DFT results

We ran DFT-LDA on NaKTl2Br4 (space group Cmmm, #65) (remark: doubtful) and found that its directionally averaged hole effective mass (harmonic mean) is 0.273 m₀. We ran optB88-vdW on Pt2SeS3 (space group P-3m1, #164) (remark: doubtful: it includes the strain energy of another functional's geometry) and found that its formation energy from the elements is -0.5 eV atom⁻¹. When RhAl3 (space group Pm-3n) is calculated with DFT (PBEsol), the softest optical mode frequency at q = 0 (negative if unstable) is 124.5 cm^-1, the e-ph coupling constant is 0.135 and the electron MFP at room temperature is 19.49 nm. We ran DFT-LDA on AlSiP (space group P3m1, #156) (-3% [0001] uniaxial strain) and found that its strain energy is 9.309 meV/atom and its σ (uniaxial, tension positive) is -4.944 GPa. We ran DFT (PBEsol) on PtAu2 (space group C2/m, #12) (+2.4% [100] uniaxial strain) (remark: doubtful) and found that its strain energy is 1.976 meV/atom. We ran r²SCAN+D3(BJ)-ATM on KZn2BSe3Cl2 (space group R32, #155) (remark: without LO-TO splitting) and found that its top zone-centre optical mode is 754 cm^-1. We ran r2SCAN meta-GGA on SnGe7C4 (space group P3m1, #156) and found that its N(E) within ~0.4 eV of E_F is 0.136 states/eV per atom. We ran HSE06+BSE on magnesium telluride (space group R-3m, #166) (uniaxially strained by +2% along [11-20], zero transverse strain) and found that its refractive index at λ = 589 nm from the Bethe–Salpeter equation is 2.633. When LaRhSn3 (space group I4mm, #107) is calculated with PET-OMAD-S (machine-learned potential), the softest optical mode frequency at q = 0 (negative if unstable) is 60.31 cm^-1. When LaYSb2B2N2 (space group P4mm, #99) is calculated with DFT-LDA, the average volume per atom is 17 Å3/atom. When Al2Ge (space group P6_3/mmc, #194) is calculated with rev-vdW-DF2, the formation energy from the elements is 0.2 eV atom⁻¹. We ran Stillinger-Weber (force field) on CdHg4Se4Te (space group Cm, #8) and found that its average volume per atom is 29 Å3/atom. When Pb3MgS4 (space group R-3m, #166) is calculated with DFT (PBEsol) (remark: without LO-TO splitting), the top zone-centre optical mode is 277 cm^-1. We ran r2SCAN meta-GGA on Ta3Cr (space group Pm-3n, #223) and found that its average volume per atom is 17 Å3/atom. We ran r²SCAN+D3(BJ) on TaPtSe3Te (space group Cm, #8) (-3.6% biaxial strain parallel to (100)) and found that its largest Ta–ligand distance in the first coordination shell is 2.942 angstrom and its strain perpendicular to the (100) plane is 3.902 %. We ran DFT-LDA on HfV3S3Se5 (space group Pm, #6) and found that its magnetic moment is 0.2 Bohr magnetons per atom. When MgAg2GeS4 (space group P-42m, #111) is calculated with r2SCAN meta-GGA, the softest optical mode frequency at q = 0 (negative if unstable) is 33.73 cm^-1, the Tr(κ_L)/3 at room temperature is 1.247 W/m-K, the basal-plane (⊥ c) lattice thermal conductivity at room temperature is 1.438 W/m-K and the κ_l,avg (300 K, no isotope scattering) is 1.255 W/m-K. When NdSF (space group Cmme, #67) is calculated with SevenNet-0 (machine-learned potential), the formation energy from the elements is -3.0 eV atom⁻¹. When CaLaPb6 (space group Fm-3m, #225) is calculated with PET-OMAD-S (machine-learned potential), the transverse wave speed c_T in a polycrystalline solid is 1.148 km s⁻¹ and the Debye temperature Θ_D from the average sound velocity is 124.7 K. We ran rSCAN on SiW (space group P4/nmm, #129) and found that its N(E) within ~0.2 eV of E_F is 0.227 states/eV per atom and its average band velocity magnitude at E_F is 4.968 10⁵ m/s. When HfZrTiN3 (space group P6_3mc, #186) is calculated with DFT (PBEsol) (remark: without LO-TO splitting), the top zone-centre optical mode is 672 cm^-1. We ran HSE06 hybrid DFT on BaAu (space group R-3m, #166) and found that its calculated VBM–CBM gap is 0.0 eV. We ran r2SCAN meta-GGA on ZrTiAs2 (space group P-6m2, #187) and found that its calculated VBM–CBM gap is 0.0 eV. When W3MoS3Se5 (space group P3m1, #156) is calculated with r²SCAN+rVV10, the average volume per atom is 20 Å3/atom. When TiTa3C2P2 (space group P3m1, #156) (lattice parameters set to TiV3C2P2 values) is calculated with r2SCAN meta-GGA, the intrinsic resistivity at 300 K is 9 micro-ohm cm. We ran r²SCAN+D3(BJ) on K2NaLiCu4Se4 (space group C2/m) and found that its directionally averaged hole effective mass (harmonic mean) is 0.232 m₀. When LaCuGa (space group C2/m, #12) is calculated with DFT (PBEsol), the N(E) within ~0.2 eV of E_F is 0.790 states/eV per atom, the VRH shear modulus G is 23.43 GPa, the VRH-averaged elastic modulus E is 62.79 GPa, the direction-averaged ω_p is 3.376 eV, the direction-averaged ρλ is 16.29 10⁻¹⁶ Ω m² and the Poisson's ratio (Voigt–Reuss–Hill average) is 0.340. We ran r2SCAN meta-GGA on Al2BiSbTe4 (space group P2/m, #10) and found that its average volume per atom is 28 Å3/atom. We ran DFT (PBEsol) on BaSrZn (space group P4/mmm, #123) (lattice parameters set to BaCaZn values) and found that its phonon-limited in-plane resistivity ρ_ab at room temperature is 35.98 micro-ohm cm, its c-axis electron-phonon resistivity at room temperature is 62.61 micro-ohm cm, its e-ph coupling constant is 0.416 and its electron MFP at room temperature is 4.486 nm. When Sn2GeSi7 (space group Imm2, #44) is calculated with PET-OMAD-S (machine-learned potential), the bulk modulus is 72 GPa. When PtPdSe4 (space group C2/m, #12) (+0.75% biaxial strain parallel to (100)) is calculated with vdW-DF-cx, the N(E) within ~0.2 eV of E_F is 0.359 states/eV per atom. We ran rVV10 on C2MgN2S2 (space group P2_1/c, #14) (lattice parameters set to C2HgN2S2 values) and found that its softest optical mode frequency at q = 0 (negative if unstable) is -49.15 cm^-1.